4H-carborundum, iron interstitial, 4H polytype, charge +1, spin 3/2, about C3v symmetry, nucleus: Si with 4 C at 1.81 to 2.01 Å and 1 Fe at 2.15 Å, 2.15 Å from the atom with the most spin, mean of 3 alike
functional: PBEsol on HSE06 geometries
remark: the isotropic part lacks core polarization
²⁹Si a$_{iso}$: 7.42 MHz
anisotropic part b of the silicon-29 hyperfine interaction (where A∥ = a + 2b): -0.92 MHz

Li + Mn system (two neutral atoms in free space), lowest electronic state found, relative to the separated-atom limit
functional: scalar-relativistic PBE0
remark: not checked against measurements
interatomic potential at 1.3 Å: 5.912 eV
interatomic potential at 1.4 Å: 4.378 eV
interatomic potential at 1.5 Å: 3.271 eV
interatomic potential at 1.6 Å: 2.433 eV
interatomic potential at 1.8 Å: 1.276 eV
interatomic potential at 2 Å: 0.592 eV

bcc Mo(110) / D019 Al3Y(0001) junction, bottom layer named first, 20:4 surface-cell coincidence, residual strain ≤ 2.4%, close-packed rows at 24° to those of the preceding crystal
functional: PBEsol
remark: the same calculation in r2SCAN missed its lab check; an idealized interface
W$_{ad}$ (Al$_{3}$Y on Mo): 3.42 J/m^2

model 3 of the SiO$_{2}$/Si(001) interface, Si atom (bonded to 4 Si at 2.39 to 2.55 Å; 0.8 Å from the defect's centre; 4.2 Å into the Si from the interface) at a Si vacancy (charge -1; spin moment 1 μB; 4.8 Å into the Si from the interface) in a stack
functional: r²SCAN ΔSCF on HSE06 geometries
remark: atoms' shifts narrowly missed their lab check; one small model of the interface; the mean of any spin-split line; atoms move off their sites; the frozen core made Si's shifts 12% too large in test molecules
Si 2p core-level shift relative to the mean binding energy inside defect-free Si: 0.09 eV

SiO$_{2}$(101) (α-cristobalite, 4.9 single silanols/nm²), band of the bend of OH bonded to Si (mixed with the Si-O stretch of OH bonded to Si; motion of the slab's own bonds; the highest in wavenumber of 3 such; one mode per cell) at the reacting site after the step Hf-O-H* + ZrCl4 → Hf-O-ZrCl3* + HCl (earlier: HfCl4 binds at O-H and loses Cl as HCl, then H2O replaces the grafted group's Cl with OH, releasing HCl (three times)), A$_{cell}$ = 1.6 nm²
functional: r²SCAN+rVV10
remark: not checked against measurements; the product may have lower forms
out-of-plane IR intensity per cell: 1.5 km/mol

an O vacancy in amorphous InGaZnO4, mean over sites
functional: HSE06 + transition-state theory with r²SCAN prefactors
remark: a learned potential made the glass; not checked against measurements
base-10 logarithm of the transition-state-theory rate (per second) for the lowest-barrier vacancy hop, q = +2, 100 °C: 4.4
base-10 logarithm of the transition-state-theory rate (per second) for the lowest-barrier vacancy hop, q = +2, 250 °C: 6.9
base-10 logarithm of the transition-state-theory rate (per second) for the lowest-barrier vacancy hop, q = +2, 400 °C: 8.3

gas-phase reaction Pt(guan)2 → Pt(guan) + guan, guan: N,N'-diisopropyl-2-dimethylamidoguanidinato
functional: r²SCAN-D4//PBE0-D3(BJ)
remark: not checked against measurements
ΔH$_{diss}$(298 K) of the bond: 439.0 kJ/mol

Cl-passivated Si(100)-2×1 with each dimer atom bonded to one Cl, reaction SiH3Me → SiH2Me* + H* (opening one of the surface's Si-Si bonds; SiH3Me = methylsilane), slab cell with a surface area of 1.18 nm²
functional: r²SCAN+rVV10
length of the new Si-Si bond in the product: 2.34 Å
H-Si distance of the bond formed in the reaction, in the product geometry: 1.50 angstrom

elementary step C$_{2}$H$_{4}$* → 2CH$_{2}$* on silicon-terminated PtSi(011) (indexed with b < a < c)
functional: rev-vdW-DF2
remark: this method missed its lab check
E$_{a}$ from the adsorbed reactant: 2.30 eV
transition-state energy relative to the gas-phase reactant: 0.50 eV

W native oxide, modeled as a-WO$_{3}$ with 4.1 OH/nm², (1,3-cyclohexadiene)(p-cymene)ruthenium adsorbed, slab cell with a surface area of 1.46 nm²
functional: transition-state theory on rev-vdW-DF2//r²SCAN+rVV10
remark: not checked against measurements; an electron probably moves on adsorption; one patch of a glass that a learned potential made; the adsorbed molecule is an ion
activation energy of non-dissociative desorption at 250 °C (Arrhenius): 0.88 eV
log10 of the molecular desorption rate constant in s⁻¹ at 150 °C: 8.0
log10 of the molecular desorption rate constant in s⁻¹ at 250 °C: 10.0
log10 of the molecular desorption rate constant in s⁻¹ at 350 °C: 11.4
log10 of the molecular desorption rate constant in s⁻¹ at 450 °C: 12.3

zinc-blende SiC (3C, F-43m) with 6.25% Te substitution on the C sublattice (3.0×10²¹ dopants/cm³), neutral dopants in a periodic supercell, undoped r2SCAN lattice parameters, without SOC
functional: HSE06 on r²SCAN geometries
remark: this method missed its lab check; the mass is rough, as the band is strongly mixed
m*$_{opt}$ (electrons): 0.428 m_0
plasma energy E$_{p}$ without background dielectric screening: 4.41 eV

aqueous-phase [Ru(C$_{6}$H$_{5}$O$_{7}$)(OH)(H$_{2}$O)$_{2}$]−, octahedral, doublet, ligand bound by 1 alcohol O and 2 carboxyl O, protonated at carboxyl O; ligand, in any protonation state: citrate
functional: ωB97M-V/SMD//B3LYP-D4 with 12 explicit outer waters
total intrinsic atomic orbital (IAO) charge on the outer waters: -0.20 e

amorphous 1:3:2 indium-gallium-zinc oxide, O atom (bonded to 1 In, 1 Ga and 1 Zn; 2.77 Å from the defect) at an O vacancy holding two H (charge +2; as one H on metal and a hydroxyl; the missing O was bonded to 2 Ga and 1 Zn; nearest metals Ga at 1.7 Å, Zn at 1.9 Å, Ga at 2.5 Å, Ga at 3.1 Å and In at 3.5 Å)
functional: r2SCAN
remark: such values missed their lab check; a learned potential made the glass
oxygen-17 quadrupolar coupling C_Q: 3.71 MHz
quadrupole asymmetry parameter η: 0.41

gaseous SiH3N(C(CH3)(NCH(CH3)2))(CH(CH3)2)
functional: ωB97X-D3(BJ)
permanent dipole moment: 3.17 D

CH$_{3}$NC/C49-TiSi$_{2}$(021) (Si-terminated, a < c < b)
functional: r²SCAN+rVV10//rev-vdW-DF2
remark: the same calculation in rev-vdW-DF2 missed its lab check
formation energy referenced to gas-phase CH$_{4}$, NH$_{3}$ and H$_{2}$: 2.79 eV

Σ83 (735)[11-2] symmetric tilt grain boundary in rock-salt TaC
functional: r²SCAN + Landauer transport
remark: this method missed its lab check on pure metals' clean boundaries; may not be converged
resistance-area product: 1.42 fΩ m²
R̄: 61.3 %
Landauer conductance per unit cross-sectional area: 0.4316 ×10¹⁵ S/m²

hydroxylated monoclinic ZrO2(-111), with 4.5 bridging OH per nm², after replacing 4.5 OH per nm² by F, 1.33 nm² cell
functional: RPBE//r²SCAN+rVV10
change in vacuum level on surface modification, aligned to the potential in the slab interior: 0.82 eV

N + Ne system (two neutral atoms in free space), head-on approach along the lowest potential curve found, at the stated c.m. energy
functional: scalar-relativistic PBE0
remark: not checked against measurements
internuclear separation at closest approach for E = 1 eV: 1.862 angstrom
internuclear separation at closest approach for E = 3 eV: 1.576 angstrom
internuclear separation at closest approach for E = 10 eV: 1.101 angstrom
internuclear separation at closest approach for E = 30 eV: 0.835 angstrom
internuclear separation at closest approach for E = 100 eV: 0.612 angstrom
internuclear separation at closest approach for E = 300 eV: 0.4359 angstrom

rutile SnO2 in P42/mnm, Ga migration by the interstitial mechanism, path: the lowest for long-range travel along one line, charge +3
functional: HSE06
remark: not checked against measurements
activation energy for migration: 0.11 eV
pressure derivative of the migration barrier, dE_m/dP: 2.2 Å³
dE_m/dε for in-plane biaxial strain, (001) plane (ε > 0 in tension): -23 meV/%
strain derivative of the migration barrier for uniaxial stress along [100] (tensile strain positive): -5 meV/%

zinc-substituted bulk Al$_{0.75}$Sc$_{0.25}$N in the graphite-like hexagonal phase (sheets held planar, 6.25% of cations substituted, compensated by removing 2.08% of the nitrogen), zero pressure, one Al$_{33}$Sc$_{12}$Zn$_{3}$N$_{47}$ SQS
functional: r²SCAN+rVV10
remark: not checked against measurements
relative energy with respect to the wurtzite phase: 108.4 meV per formula unit

orthorhombic Pca2_1 ZrO$_{2}$ with La and Ce on 6.25% and 3.12% of the cation sites and compensating V_O on 1.56% of the O sites, zero pressure, one Zr$_{29}$La$_{2}$CeO$_{63}$ SQS
functional: r²SCAN+rVV10
effective coordination number of O: 3.3
average length of bonds to O: 2.154 angstrom

gas-phase reaction HfBr4 + H2S → HfBr3(SH) + HBr
functional: PBE0-D3(BJ)
remark: not checked against measurements
ΔrH(298 K): 62.0 kJ/mol
molar reaction entropy Δ_rS_m at 298 K and 1 bar: 22 J/(mol K)

bare Ru(0001), reaction HfI4 → HfI3* + I* at a full inhibitor layer of 3-hexyne (bound by hexyne → C6H9* + ½ H2; 3.2 per nm²), less one molecule per cell,, 1.57 nm² cell
functional: optB88-vdW//r²SCAN+rVV10
remark: not checked against measurements; other bonds change too; the inhibitors move aside, over an unknown barrier
ΔE$_{rxn}$ (separated reactants → adsorbed products): -1.34 eV

orthorhombic Pca2_1 Hf$_{0.5}$Zr$_{0.5}$O$_{2}$ with Y and Ga on 3.12% and 3.12% of the cation sites and compensating V_O on 1.56% of the O sites, zero pressure, one Hf$_{15}$Zr$_{15}$YGaO$_{63}$ SQS
functional: HSE06 on r²SCAN+rVV10 geometries
remark: not checked against measurements
calculated E$_{gap}$ (counting any defect levels): 5.08 eV